DFT results

When a Ga atom (bonded to 4 O at 1.82 to 1.91 Å) in a-InGaZnO<sub>4</sub> (cooling rate 270 K/ps) (defect-free, quenched sample 6) is calculated with r²SCAN (remark: such values missed their lab check; a learned potential made the glass), the gallium-71 quadrupolar coupling C_Q is -24.5 MHz and the electric-field-gradient (EFG) asymmetry η is 0.27.